Simulation summary

Compound & Method & Remark & Base-10 logarithm of the forward reaction rate constant in s⁻¹ at 200 °C & Base-10 logarithm of the forward reaction rate constant in s⁻¹ at 300 °C & Base-10 logarithm of the forward reaction rate constant in s⁻¹ at 400 °C & log10 of the reverse rate constant in s⁻¹ at 300 °C, per site at unit coverages \\
\hline
dissociation of adsorbed CH$_{2}$C(C)C(C)CH$_{2}$O into adsorbed CH$_{2}$C(C)C(C)CHO and H on Ru(0001) & harmonic transition-state theory on r2SCAN+rVV10//rev-vdW-DF2 & the same calculation in rev-vdW-DF2 missed its lab check on barriers & 5.0 & 6.5 & 7.5 & 1.9 \\